Simulation summary

Calculations on Pu2TeCl2 (R-3m, #166) with r2SCAN+rVV10 yield a computed single-layer band gap of 0.00 eV.
With r2SCAN with HSE06 band edges, we obtain for a substitutional B impurity at the Si site (B_Si) in coesite (silica) (on the 8f position with (x, y, z) = (0.22, 0.41, 0.46)) (remark: further charges may be stable) an acceptor ionization energy (-1/0) of 2.66 eV and an Ec − ε(-1/0) of 5.04 eV.
Calculations on a substitutional Mg impurity at the Y site (Mg_Y) in yttrium cobaltite (Pnma, #62) (Δμ from equilibrium with the host's decomposition products) with r2SCAN with HSE06 band edges (remark: further charges may be stable) yield a formation energy for EF in the middle of the band gap of 1.72 eV.
With r2SCAN+rVV10 with HSE06 band edges, we obtain for antisite Al on the In sublattice (Al_In) in CuAu-ordered In0.5Al0.5As (P-4m2, #115) (in the growth limit that most favours this defect) a formation energy for EF in the middle of the band gap of 0.00 eV.
With r2SCAN with HSE06 band edges, we obtain for an interstitial H atom (H_i) in Rb2NaAl6F21 (C2, #5) (remark: By its imaginary polar vibration the perfect crystal would distort at 0 K, and these numbers are for the undistorted form) a ZPL energy for hole capture by the 0 charge state of 6.84 eV and a Franck–Condon shift for hole capture at charge 0 of 6.02 eV.
With DFT-r2SCAN, we obtain for RhBO3 (R-3c, #167) a V/N of 9.0 Å^3/atom.
Calculations on a Ge vacancy (V_Ge) in half-Heusler TiPtGe with r2SCAN with HSE06 band edges (remark: further charges may be stable) yield an ε(-3/-2) − Ev of 1.06 eV, an Ec − ε(-3/-2) of 0.57 eV, an ε(-4/-3) − Ev of 1.17 eV and an Ec − ε(-4/-3) of 0.45 eV.
With r2SCAN+rVV10 with HSE06 band edges, we obtain for a Mo vacancy (V_Mo) in 2H-molybdenum sulfide selenide (in the growth limit that most favours this defect) a formation energy E_f of the defect with charge +2 for a Fermi level at the top of the valence band of 4.93 eV, a formation energy E_f of the defect with charge +1 for a Fermi level at the top of the valence band of 4.22 eV, a formation energy E_f of the defect with charge 0 for a Fermi level at the top of the valence band of 4.19 eV, a formation energy E_f of the defect with charge -1 for a Fermi level at the top of the valence band of 4.61 eV, a formation energy E_f of the defect with charge -2 for a Fermi level at the top of the valence band of 5.54 eV and a formation energy E_f of the defect with charge -3 for a Fermi level at the top of the valence band of 6.81 eV.
Calculations on CrPSe2S2 (C2/m, #12) with r2SCAN+rVV10 yield an exfoliation energy normalised by in-plane area of 17.5 meV/Å^2, an energy of exfoliation of 62 meV atom⁻¹, a single-layer ionisation potential of 6.04 eV and a monolayer electron affinity of 4.86 eV.
Calculations on a (0 1 0)-oriented HfSiTe4 surface (Cmc2_1, #36) (Te-terminated, with Te and Te beneath, from the bulk band edges) with r2SCAN+rVV10 yield an E_vac − E_CBM of 4.08 eV.
With DFT-r2SCAN, we obtain for the C–Al complex (C_O–Al_In) in bixbyite indium(III) oxide (Ia-3, #206) (remark: Al_In–C_O(+6) may not be converged) an ε(+4/+6) − Ev of 0.66 eV.
With r2SCAN with HSE06 band edges, we obtain for interstitial H in Ba3Hf2O7 (I4/mmm) (in the growth that favours it most) a formation energy E_f of the defect with charge +1 for a Fermi level at the top of the valence band of -1.62 eV and a formation energy E_f of the defect with charge -1 for a Fermi level at the top of the valence band of 4.92 eV.
With DFT-HSE06, we obtain for Mg on Ga's site next to S on N's site in wurtzite GaN (P63mc) a net spin moment at charge 0 of 0 μB.
Calculations on a (1 1 0)-oriented lacunar spinel GaNb4S8 surface (terminated by 2 S, with Nb beneath) with DFT-r2SCAN yield a direction-averaged surface stress (tensile positive) of 0.3 N/m.
Calculations on UHBrCl (R3m, #160) with r2SCAN+rVV10 yield a single-layer thickness (outermost atoms, center to center) of 3.76 Å, a strain ε of the layer when freed from the bulk of 0.0 %, a basal spacing of the crystal of 6.74 Å and a closest atomic contact between neighboring layers of 3.76 Å.
Calculations on RhAt3 (C2/m) with r2SCAN+rVV10 yield a computed Eg (direct) of 0.99 eV and a computed Eg (with SOC) of 0.00 eV.
Calculations on a (1 0 1)-oriented Ho6Co2Al surface (Immm, #71) (Al-terminated, with Co beneath and, on the other side, Co-terminated, with Ho beneath) with DFT-r2SCAN yield a γ_avg of 1.23 J m⁻² and an average of the principal surface stresses (mean of both faces, tension positive) of 0.4 N/m.
With r2SCAN+rVV10 with HSE06 band edges, we obtain for a substitutional F impurity at the Te site (F_Te) in defect chalcopyrite zinc aluminum telluride (in the growth limit that most favours this defect) a formation energy for EF in the middle of the band gap of 2.02 eV.
With r2SCAN with HSE06 band edges, we obtain for a Si interstitial (Si_i) in kyanite (Al2SiO5) a zero-phonon line (ZPL) for electron capture at q = +3 of 4.24 eV, a lattice reorganization energy λ (e⁻ capture, initial q = +3) of 2.27 eV, a luminescence peak if a centre of charge +3 captures an electron radiatively of 1.97 eV and a full width at half maximum of the emission band at room temperature for electron capture at charge +3 of 1.01 eV.
Calculations on a substitutional F impurity at the S site (F_S) in SnGeS3 (P2_1/c, #14) (4e (0.05, 0.68, 0.92), under optimal growth conditions for forming this defect) with r2SCAN+rVV10 with HSE06 band edges yield a formation energy for EF in the middle of the band gap of 0.54 eV.
Calculations on a neutral O vacancy (V_O) in δ-strontium metasilicate (Wyckoff 2i, x = 0.23, y = 0.89, z = 0.62, oxygen-rich growth) with DFT-r2SCAN yield an E_f (unrelaxed) of 6.53 eV and a total magnetic moment change ΔM of 0.0 μB.
Calculations on the random-alloy phase of Ti0.25Ta0.75B2 (P6/mmm, #191) with DFT-r2SCAN yield an alloy mixing energy E_mix of -25.4 meV atom⁻¹, an alloy interaction parameter of -0.406 eV per shared site, a density of 10.45 g/cm³ and a departure of the cell volume from Vegard's law (positive if larger) of 0.1 %.
Calculations on the Si–Sc complex (Si_Hf–Sc_Hf) in ordered Hf0.5Zr0.5O2 (Pc, #7) (ordered alloy phase) with PBE0 yield an Eb ((Sc_Hf-Si_Hf)^{×} formed from Sc_Hf′ + Si_Hf^{•}, energy released on pairing) of 0.31 eV and an Eb ((Sc_Hf-Si_Hf)′ formed from Sc_Hf′ + Si_Hf^{×}, energy released on pairing) of 0.10 eV.
Calculations on a substitutional Br impurity at the O site (Br_O) in monoclinic hafnia (P2_1/c, #14) (Wyck. 4e, frac. coords [0.43, 0.17, 0.66]) with DFT-HSE06 yield a photoluminescence linewidth at room temperature for recombination of a valence-band hole with the defect in charge state 0 of 0.59 eV.